We ran r2SCAN meta-GGA on monoclinic BaSr5O6 (space group C2/m, No. 12) and found that its distance to the next valence band is 0.00 eV.